Calculations on (Sr, Ge) co-doped layered hexagonal GaN with 12.5% Sr and 12.5% Ge on the cation sites, layers held flat (cell and ions relaxed to zero stress, single Ga$_{36}$Sr$_{6}$Ge$_{6}$N$_{48}$ SQS cell) with r2SCAN meta-GGA (remark: not checked against measurements) yield an energy relative to the wurtzite phase of 432.5 meV per formula unit.
With GGA-PBEsol, we obtain for zinc blende GaN co-doped with 33.3% Ca and 16.7% Nb on the cation sites (cell and ions relaxed to zero stress, single Ga$_{24}$Ca$_{16}$Nb$_{8}$N$_{48}$ SQS cell) (remark: not checked against measurements) an energy relative to the wurtzite phase of 42.3 meV per formula unit.
With DFT-LDA, we obtain for zinc blende AlN co-doped with 25% Mg and 25% Sn on the cation sites (cell and ions relaxed to zero stress, single Al$_{24}$Mg$_{12}$Sn$_{12}$N$_{48}$ SQS cell) (remark: not checked against measurements) an energy relative to the wurtzite phase of 25.3 meV per formula unit.
Calculations on zinc blende GaN co-doped with 12.5% Zn and 12.5% Ge on the cation sites (cell and ions relaxed to zero stress, single Ga$_{36}$Zn$_{6}$Ge$_{6}$N$_{48}$ SQS cell) with GGA-PBEsol (remark: not checked against measurements) yield an energy relative to the wurtzite phase of -21.3 meV per formula unit.
With r²SCAN+rVV10, we obtain for (Mg, V) co-doped layered hexagonal AlN with 25% Mg and 12.5% V on the cation sites, layers held flat (cell and ions relaxed to zero stress, single Al$_{30}$Mg$_{12}$V$_{6}$N$_{48}$ SQS cell) (remark: not checked against measurements) an energy relative to the wurtzite phase of 65.8 meV per formula unit.
Calculations on zinc blende GaN co-doped with 8.33% Be and 8.33% Si on the cation sites (cell and ions relaxed to zero stress, single Ga$_{40}$Be$_{4}$Si$_{4}$N$_{48}$ SQS cell) with r2SCAN meta-GGA (remark: not checked against measurements) yield an energy relative to the wurtzite phase of -9.4 meV per formula unit.
Calculations on NaCl-type Al$_{0.67}$Sc$_{0.33}$N with 4.17% Zn and 4.17% Si substitution on the cation sublattice (cell and ions relaxed to zero stress, single Al$_{28}$Sc$_{16}$Si$_{2}$Zn$_{2}$N$_{48}$ SQS cell) with r²SCAN+rVV10 (remark: this method missed its lab check) yield an energy relative to the wurtzite phase of 141.6 meV per formula unit.
Calculations on zinc blende Al0.75Sc0.25N with Be on 2.08% of the cation sites and O on 2.08% of the anion sites (stress-free, one quasi-random Al35Sc12BeN47O cell) with r²SCAN+rVV10 (remark: not checked against measurements) yield an energy relative to the wurtzite phase of 100.3 meV per formula unit.
Calculations on zinc blende AlN with As on 8.33% of the anion sites (Al$_{48}$N$_{44}$As$_{4}$ cell at its equilibrium lattice parameters) with DFT-LDA (remark: not checked against measurements) yield an energy relative to the wurtzite phase of 40.4 meV per formula unit.
Calculations on vacancy-compensated Hf-doped rocksalt ZnO (Hf on 2.08% and vacancies on 2.08% of all cation sites) (cell and ions relaxed to zero stress, single Zn$_{46}$HfO$_{48}$ SQS cell) with r²SCAN+rVV10 (remark: this method missed its lab check) yield an energy relative to the wurtzite phase of 111.3 meV per formula unit.
With HSE06 on r²SCAN+rVV10 geometries, we obtain for layered hexagonal (held flat) Al0.75Sc0.25N with Ca on 4.17% of the cation sites and O on 4.17% of the anion sites (stress-free, one quasi-random Al34Sc12Ca2N46O2 cell) (remark: not checked against measurements) an energy relative to the wurtzite phase of 122.8 meV per formula unit.
Calculations on zinc blende AlN co-doped with 25% Zn and 25% Sn on the cation sites (cell and ions relaxed to zero stress, single Al$_{24}$Zn$_{12}$Sn$_{12}$N$_{48}$ SQS cell) with DFT-LDA (remark: not checked against measurements) yield an energy relative to the wurtzite phase of 0.2 meV per formula unit.
Calculations on (Zn, Si) co-doped layered hexagonal Al$_{0.75}$Sc$_{0.25}$N with 4.17% Zn and 4.17% Si on the cation sites, layers held flat (cell and ions relaxed to zero stress, single Al$_{32}$Sc$_{12}$Si$_{2}$Zn$_{2}$N$_{48}$ SQS cell) with HSE06 on r²SCAN+rVV10 geometries (remark: not checked against measurements) yield an energy relative to the wurtzite phase of 128.0 meV per formula unit.
With r²SCAN+rVV10, we obtain for rock salt AlN with Be on 18.8% of the cation sites and compensating vacancies on 6.25% of the N sites (stress-free, one quasi-random Al39Be9N45 cell) (remark: this method missed its lab check) an energy relative to the wurtzite phase of 300.8 meV per formula unit.